Calculated properties

hexagonal aluminum nitride (AlN) in #194 by GGA-PBEsol (remark: doubtful: it includes the strain energy of another functional's geometry) -> total energy per atom referenced to the wurtzite (B4) structure 267.9 meV atom⁻¹
hexagonal gallium nitride (GaN) in #187 by GFN1-xTB (tight binding) -> total energy per atom referenced to the wurtzite (B4) structure 589.8 meV atom⁻¹